First-principles data

Crystal  Symmetry  Method  Mean distance between the ruthenium site and the 6 closest atoms [Å]
Ru2TaTiSi4  P2/m  PBE  2.493
RuPt3Ti4Si8  Pm  PBE  2.465
Ti2RuHfO8  P2  PBE  2.003